Simulation summary

[PBEsol on r2SCAN+rVV10 geometries] wurtzite ZnO with Sr replacing Zn at the 180° domain wall on (21-30), IDB* inversion domain boundary, kinks every 2½ unit cells, wall step by motion of these kinks, defect charge 0, 1 defect per 89 Å² of wall (remark: not checked against measurements): defect binding energy at the domain wall, where positive values favor binding = 0.118 eV, abs(E_domain 1 − E_domain 2) of the defect = 0.000 eV
[LDA on r2SCAN+rVV10 geometries] nitrogen vacancy located in the (21-30) 180° domain wall of wurtzite-structure GaN, IDB* inversion domain boundary, kinks every 2½ unit cells, wall step by motion of these kinks, defect charge +1, 1 defect per 87 Å² of wall (remark: not checked against measurements; uncorrected for its images' field, which can attract the wall): defect binding energy at the domain wall, where positive values favor binding = 0.304 eV, abs(E_domain 1 − E_domain 2) of the defect = 0.001 eV
[r2SCAN on r2SCAN+rVV10 geometries] substitutional Nb_Hf defect at the (100) 180° domain wall of Pca2_1 HfO2, tetragonal mode preserved across the wall, polar layers in registry, charge state +1, defect at (0, 0, 0) in the nonpolar parent cell, one defect per 51 Å² of wall (remark: not checked against measurements; the fixed cell favours places midway through a step; uncorrected for its images' field, which can attract the wall): defect binding energy at the domain wall, where positive values favor binding = 0.074 eV
[r2SCAN on r2SCAN+rVV10 geometries] wurtzite ZnO with Al replacing Zn at the 180° domain wall on (10-10), zigzag-type IDB*, defect charge state +1, defect coverage of one per 101 Å² of wall (remark: not checked against measurements; uncorrected for its images' field, which can attract the wall): defect binding energy at the domain wall, where positive values favor binding = 0.118 eV, abs(E_domain 1 − E_domain 2) of the defect = 0.000 eV
[r2SCAN on r2SCAN+rVV10 geometries] Ta substituting for Li at a (11-20)-oriented 180° domain wall in R3c LiNbO3, Y wall, q = +4, defect at rhombohedral fractional coordinates (0.25, 0.25, 0.25) of the non-polar parent, wall area per defect 82 Å² (remark: not checked against measurements; a deeper place may be missing; uncorrected for its images' field, which can attract the wall): defect binding energy at the domain wall, where positive values favor binding = 0.073 eV
[r2SCAN on r2SCAN+rVV10 geometries] wurtzite GaN with Yb replacing Ga at the 180° domain wall on (10-10), zigzag-type IDB*, defect charge state 0, defect coverage of one per 99 Å² of wall (remark: not checked against measurements): defect binding energy at the domain wall, where positive values favor binding = 0.100 eV, abs(E_domain 1 − E_domain 2) of the defect = 0.000 eV
[LDA on r2SCAN+rVV10 geometries] O vacancy at the 180° domain wall on (100) in polar orthorhombic (Pca2₁) Hf0.5Zr0.5O2, with the tetragonal pattern reversed and the polar layers in register, cations ordered in planes that alternate along c, charge +1, defect at (0.25, 0.75, 0.25) of the non-polar parent's cell, 3-fold O site, one defect per 51 Å² of wall (remark: not checked against measurements; the wall doesn't stay at some places; the wall slides freely from some places; uncorrected for its images' field, which can attract the wall): defect binding energy at the domain wall, where positive values favor binding = 0.534 eV
[LDA on r2SCAN+rVV10 geometries] wurtzite GaN with Lu replacing Ga at the 180° domain wall on (10-10), zigzag-type IDB*, defect charge state 0, defect coverage of one per 99 Å² of wall (remark: not checked against measurements): defect binding energy at the domain wall, where positive values favor binding = 0.106 eV, abs(E_domain 1 − E_domain 2) of the defect = 0.000 eV
[PBEsol on r2SCAN+rVV10 geometries] Al_Hf–V_O pair at the 180° domain wall lying in the (010) plane of the polar o-phase (Pca2₁) of HfO2, tetragonal mode preserved across the wall, polar layers in registry, q = +1, defect pair at (0, 0, 0) and (0.25, -0.25, -0.25) in the nonpolar parent cell, 3-fold coordinated O site, one pair per 53 Å² of wall (remark: not checked against measurements; uncorrected for its images' field, which can attract the wall): defect binding energy at the domain wall, where positive values favor binding = 0.291 eV, abs(E_domain 1 − E_domain 2) of the defect = 0.037 eV
[LDA on r2SCAN+rVV10 geometries] wurtzite AlN with Si replacing Al at the 180° domain wall on (21-30), IDB* inversion domain boundary, kinks every 2½ unit cells, wall step by motion of these kinks, defect charge +1, 1 defect per 123 Å² of wall (remark: not checked against measurements; uncorrected for its images' field, which can attract the wall): defect binding energy at the domain wall, where positive values favor binding = 0.096 eV, abs(E_domain 1 − E_domain 2) of the defect = 0.000 eV
[r2SCAN on r2SCAN+rVV10 geometries] wurtzite AlN with Fe replacing Al at the 180° domain wall on (11-20), defect in the 0 charge state, armchair inversion domain wall, 1 defect/107 Å² of wall (remark: not checked against measurements): defect binding energy at the domain wall, where positive values favor binding = 0.006 eV, abs(E_domain 1 − E_domain 2) of the defect = 0.000 eV
[r2SCAN on r2SCAN+rVV10 geometries] Y_Zr–V_O pair at the 180° domain wall lying in the (100) plane of the polar o-phase (Pca2₁) of ZrO2, with the tetragonal pattern reversed and the polar layers in register, charge +1, defect at (0, 0, 0) and (-0.25, -0.25, 0.25) of the non-polar parent's cell, 3-fold O site, one defect per 51 Å² of wall (remark: not checked against measurements; the wall slides freely from some places; the wall is held partway through a step, so it depends on the defects' spacing; uncorrected for its images' field, which can attract the wall): defect binding energy at the domain wall, where positive values favor binding = 1.083 eV
[PBEsol on r2SCAN+rVV10 geometries] a proton bound to O at the 180° domain wall on (11-20) in R3c LiTaO3, the Y wall, charge +1, defect at (0.25, 0.625, 0.875) of the non-polar parent's rhombohedral cell, one defect per 81 Å² of wall (remark: not checked against measurements; a deeper place may be missing; uncorrected for its images' field, which can attract the wall): defect binding energy at the domain wall, where positive values favor binding = 0.098 eV
[HSE06 on r2SCAN+rVV10 geometries] substitutional Si_Hf defect at the (010) 180° domain wall of Pca2_1 Hf0.5Zr0.5O2, Pbca-like wall with tetragonal mode reversed and polar layers in registry, layered cation order along c, q = 0, defect at (0, 0, 0) in the nonpolar parent cell, one defect per 53 Å² of wall (remark: not checked against measurements): defect binding energy at the domain wall, where positive values favor binding = 0.013 eV, abs(E_domain 1 − E_domain 2) of the defect = 0.001 eV
[r2SCAN+rVV10] O vacancy at the 180° domain wall on (010) in polar orthorhombic (Pca2₁) HfO2, q = +2, O site (CN 4), defect at frac. coords. (0.25, 0.25, 0.25) of the nonpolar parent, Pbca-type DW with tetragonal mode flipped and polar layers in register, DW area 53 Å²/defect (remark: not checked against measurements; a lower form on the path isn't counted; uncorrected for its images' field, which can attract the wall): defect binding energy at the domain wall, where positive values favor binding = -0.004 eV
[PBEsol on r2SCAN+rVV10 geometries] Nb in place of Ti at the 180° domain wall on (100) in tetragonal PbTiO3, with a and b clamped to SrTiO3, charge +1, defect at (0.5, 0.5, 0.5) of the non-polar parent's cell, one defect per 145 Å² of wall (remark: not checked against measurements; uncorrected for its images' field, which can attract the wall): defect binding energy at the domain wall, where positive values favor binding = 0.031 eV, abs(E_domain 1 − E_domain 2) of the defect = 0.001 eV
[HSE06 on r2SCAN+rVV10 geometries] N_O point defect in Pca21-HfO2, located at the 90° domain wall (head-to-tail configuration, wall plane (011)), a twin that exchanges b and c, by the operation (a,c,b), charge -1, defect at (0.25, 0.75, 0.75) of the non-polar parent's cell, 3-fold O site, one defect per 74 Å² of wall (remark: not checked against measurements; the periodic cell distorts the wall's potential step; the wall slides freely from some places; uncorrected for its images' field, which can attract the wall): defect binding energy at the domain wall, where positive values favor binding = 0.145 eV
[PBEsol on r2SCAN+rVV10 geometries] wurtzite AlN with In replacing Al at the 180° domain wall on (21-30), IDB* inversion domain boundary, kinks every 2½ unit cells, wall step by motion of these kinks, defect charge 0, 1 defect per 82 Å² of wall (remark: not checked against measurements): defect binding energy at the domain wall, where positive values favor binding = 0.015 eV, abs(E_domain 1 − E_domain 2) of the defect = 0.000 eV
[HSE06 on r2SCAN+rVV10 geometries] (Mg_Al, O_N) defect pair at the 180° domain wall parallel to (21-30) in hexagonal wurtzite AlN, IDB*, kink density 1 per 2.5 cells, wall displacement via kink migration, defect charge state q = 0, located at (0.333, 0.667, 0) and (0.333, 0.667, -0.5) in the non-polar reference (parent) cell, wall coverage one per 82 Å² (remark: not checked against measurements): defect binding energy at the domain wall, where positive values favor binding = 0.087 eV, abs(E_domain 1 − E_domain 2) of the defect = 0.514 eV
[LDA on r2SCAN+rVV10 geometries] Y_Hf–V_O pair at the 180° domain wall lying in the (110) plane of the polar o-phase (Pca2₁) of Hf0.5Zr0.5O2, tetragonal pattern inverted, polar layers in registry, alternating-layer cation order along c, q = +1, defect sites (0, 0, 0) and (0.25, -0.25, -0.25) in the nonpolar reference cell, 3-coordinate O site, 1 complex per 74 Å² of DW (remark: not checked against measurements; the defect changes its form as the wall passes; a layer can be half reversed, so the wall's places are only nominal; the wall slides freely from some places; the wall is held partway through a step, so it depends on the defects' spacing; uncorrected for its images' field, which can attract the wall): defect binding energy at the domain wall, where positive values favor binding = 0.671 eV
[r2SCAN+rVV10] N-bound H⁺ at the 180° (10-10) DW in wz-GaN, zigzag-type IDB*, defect charge state +1, defect coverage of one per 99 Å² of wall (remark: not checked against measurements; uncorrected for its images' field, which can attract the wall): defect binding energy at the domain wall, where positive values favor binding = 0.586 eV, abs(E_domain 1 − E_domain 2) of the defect = 0.000 eV
[r2SCAN+rVV10] La_Hf–V_O pair at the 180° domain wall lying in the (010) plane of the polar o-phase (Pca2₁) of Hf0.5Zr0.5O2, with the tetragonal pattern reversed and the polar layers in register, which is locally Pbca, cations ordered in planes that alternate along c, charge +1, defect at (0, 0, 0) and (-0.25, -0.25, -0.25) of the non-polar parent's cell, 3-fold O site, one defect per 53 Å² of wall (remark: not checked against measurements; uncorrected for its images' field, which can attract the wall): defect binding energy at the domain wall, where positive values favor binding = -0.020 eV, abs(E_domain 1 − E_domain 2) of the defect = 1.326 eV
[PBEsol on r2SCAN+rVV10 geometries] Sc in place of Hf paired with a vacancy of O at the 180° domain wall on (010) in polar orthorhombic (Pca21) Hf0.5Zr0.5O2, with the tetragonal pattern reversed and the polar layers in register, which is locally Pbca, cations ordered in planes that alternate along c, charge +1, defect at (0, 0, 0) and (0.25, -0.25, 0.25) of the non-polar parent's cell, 3-fold O site, one defect per 53 Å² of wall (remark: not checked against measurements; uncorrected for its images' field, which can attract the wall): defect binding energy at the domain wall, where positive values favor binding = 0.007 eV, abs(E_domain 1 − E_domain 2) of the defect = 0.000 eV
[LDA on r2SCAN+rVV10 geometries] substitutional F_O defect at the (010) 180° domain wall of Pca2_1 HfO2, no sign change of the tetragonal X_2⁻ mode, polar layers in register, net charge +1, defect at fractional position (0.25, 0.75, 0.25) of the nonpolar parent, O site with CN = 3, wall area 53 Å² per defect (remark: not checked against measurements; uncorrected for its images' field, which can attract the wall): defect binding energy at the domain wall, where positive values favor binding = -0.003 eV, abs(E_domain 1 − E_domain 2) of the defect = 0.008 eV
[PBEsol on r2SCAN+rVV10 geometries] La in place of Ga at the 180° domain wall on (10-10) in wurtzite GaN, the zigzag inversion boundary IDB*, charge 0, one defect per 99 Å² of wall (remark: not checked against measurements): defect binding energy at the domain wall, where positive values favor binding = 0.159 eV, abs(E_domain 1 − E_domain 2) of the defect = 0.000 eV
[HSE06 on r2SCAN+rVV10 geometries] Sc_Al + V_N complex at the (11-20)-plane 180° domain wall in wurtzite AlN, armchair inversion domain wall, net defect charge +1, positions (0.333, 0.667, 0) and (0.333, 0.667, -0.5) in the non-polar parent unit cell, 107 Å² of wall per defect pair (remark: not checked against measurements; uncorrected for its images' field, which can attract the wall): defect binding energy at the domain wall, where positive values favor binding = 0.187 eV, abs(E_domain 1 − E_domain 2) of the defect = 0.201 eV
[HSE06 on r2SCAN+rVV10 geometries] wurtzite AlN with Mg replacing Al at the 180° domain wall on (21-30), IDB* with kinks every 2½ cells, wall stepping by motion of these kinks, +4% biaxial strain perpendicular to the polar axis, charge state -1, one defect per 83 Å² of wall area (remark: not checked against measurements; uncorrected for its images' field, which can attract the wall): defect binding energy at the domain wall, where positive values favor binding = 0.123 eV, abs(E_domain 1 − E_domain 2) of the defect = 0.000 eV
[PBEsol on r2SCAN+rVV10 geometries] Er in place of Hf at the 180° domain wall on (010) in polar orthorhombic (Pca21) Hf0.5Zr0.5O2, with the tetragonal pattern reversed and the polar layers in register, which is locally Pbca, cations ordered in planes that alternate along c, charge -1, defect at (0, 0, 0) of the non-polar parent's cell, one defect per 53 Å² of wall (remark: not checked against measurements; uncorrected for its images' field, which can attract the wall): defect binding energy at the domain wall, where positive values favor binding = 0.039 eV, abs(E_domain 1 − E_domain 2) of the defect = 0.000 eV
[r2SCAN on r2SCAN+rVV10 geometries] substitutional Al_Zr defect at the (010) 180° domain wall of Pca2_1 ZrO2, tetragonal mode preserved across the wall, polar layers in registry, charge state -1, defect at (0, 0, 0) in the nonpolar parent cell, one defect per 54 Å² of wall (remark: not checked against measurements; the wall slides freely from some places; uncorrected for its images' field, which can attract the wall): defect binding energy at the domain wall, where positive values favor binding = 0.433 eV
[HSE06 on r2SCAN+rVV10 geometries] N dopant on the O sublattice at the (100)-plane 180° domain wall in tetragonal PbTiO3, epitaxially strained to SrTiO3 (a and b fixed), charge state q = -1, defect at fractional coordinates (0.5, 0, 0.5) of the non-polar parent cell, one defect per 65 Å² of wall (remark: not checked against measurements; uncorrected for its images' field, which can attract the wall): defect binding energy at the domain wall, where positive values favor binding = 0.051 eV, abs(E_domain 1 − E_domain 2) of the defect = 0.002 eV
[HSE06 on r2SCAN+rVV10 geometries] La_Hf–V_O pair at the 180° domain wall lying in the (110) plane of the polar o-phase (Pca2₁) of HfO2, with the tetragonal pattern reversed and the polar layers in register, charge +1, defect at (0, 0, 0) and (0.25, -0.25, 0.25) of the non-polar parent's cell, 3-fold O site, one defect per 73 Å² of wall (remark: not checked against measurements; the wall slides freely from some places; uncorrected for its images' field, which can attract the wall): defect binding energy at the domain wall, where positive values favor binding = 1.210 eV
[PBEsol on r2SCAN+rVV10 geometries] nitrogen vacancy located in the (10-10) 180° domain wall of wurtzite-structure AlN, zigzag-type IDB*, defect charge state +1, defect coverage of one per 185 Å² of wall (remark: not checked against measurements; uncorrected for its images' field, which can attract the wall): defect binding energy at the domain wall, where positive values favor binding = 0.204 eV, abs(E_domain 1 − E_domain 2) of the defect = 0.000 eV